According to r2SCAN meta-GGA, Pm3Nb2N6 in I4/mmm has a shear modulus G of 85 GPa and an E of 221 GPa.
At the PBEsol+DMFT at 600 K with a fixed double counting level, D019 Co3Pt in P63/mmc shows a spectral weight on magnetic ions normalised to the total at the poorer edge of the DMFT energy gap, assigned 0 if there is no gap or a broad band sets it of 0.00 % and a mean long-time local moment on cobalt in dynamical mean-field theory of 0.95 μB.